Within DFT-LDA, Ir3Fe3Cu2 in Cmmm is found to have a magnetic moment per atom of 1.10 μ_B/atom.
Rh2Co in C2/m was studied in DFT-LDA, where its magnetic moment per atom equals 0.73 μ_B/atom.
Within DFT (PBEsol), Na3Mn2BiO6 in C2/m (at p = 10 GPa) is found to have a magnetic moment per atom of 0.00 μ_B/atom.
Within SOGGA, TiAu2 in I4/mmm (under biaxial strain of -1.5% in the (110) plane) is found to have a magnetic moment per atom of 0.07 μ_B/atom.